Computed values

Crystal & Symmetry & Case & Functional & Remark & Result \\
\hline
NiCaSi$_3$ & I4mm & - & MS0 & - & density of states within about 0.2 eV of the Fermi level 0.284 states/eV per atom \\
CuAu-I ordered In$_{0.5}$Ga$_{0.5}$As & P$\bar{4}$m2 & - & r2SCAN & - & lattice constant a 4.155 Å; lattice constant c 5.918 Å; density 5.436 g/cm³; mean distance to the nearest neighbour 2.518 Å; shortest distance from In to its first shell of neighbours 2.620 Å; longest distance from In to its first shell of neighbours 2.620 Å \\
Zn$_5$MgSe$_4$Te$_2$ & P3m1 & - & PBEsol+U & - & computed smallest direct gap 0.834 eV \\
CdSr$_2$O$_3$ & Imm2 & +2.4% equibiaxial strain in (001) & OFR2 & - & volume 16 Å³ per atom \\
YAlPAs & Cc & - & HSE06 & - & mean distance from the Y site to its 4 nearest neighbours 2.854 Å \\
Sn$_3$Mo$_2$Sb & Fmm2 & - & LDA & - & volume 20 Å³ per atom \\
AgBa$_2$P & R3m & - & PBEsol & - & formation energy -0.6 eV per atom \\
GaAl2P3 & P3m1 & - & PBEsol & - & lowest optical phonon at the zone centre (negative if imaginary) 79.85 cm⁻¹; mean lattice thermal conductivity at 300 K 44.89 W/(m K); lattice thermal conductivity across the c axis at 300 K 50.70 W/(m K); lattice thermal conductivity along the c axis at 300 K 33.28 W/(m K); mean lattice thermal conductivity at 300 K with a single isotope of each element 45.91 W/(m K) \\
Ni$_2$PtSi$_4$ & R$\bar{3}$m & at 9 GPa & BLYP & - & density of states within about 0.2 eV of the Fermi level 0.282 states/eV per atom \\
TiBi$_2$ZnO$_6$ & R3 & - & TM & - & mean electron effective mass 1.08 electron masses \\
Sr$_4$GeS$_5$ & I4 & at 2 GPa & r2SCAN & without LO-TO splitting & highest zone-center phonon frequency 272 cm⁻¹ \\
ordered Zn$_{1.5}$Cd$_{0.5}$GaPN$_4$ & P1 & - & PBEsol & - & bulk modulus 185 GPa \\
MoTaNb$_2$ & C2/m & - & HSE06 & - & volume 17 Å³ per atom \\
In$_3$As$_2$ & P$\bar{3}$m1 & - & MACE-MPA-0 (machine-learned potential) & doubtful: it relaxed to a cell whose proportions differ from the given one's by over 8% & formation energy 0.0 eV per atom \\
ordered CdSe$_{0.5}$Te$_{0.5}$ & R$\bar{3}$m & - & PBEsol & - & volume 25 Å³ per atom \\
LaRa$_2$SbO$_6$ & R$\bar{3}$ & - & PBEsol & doubtful & hole mass (harmonic mean over directions) 9.295 m_e \\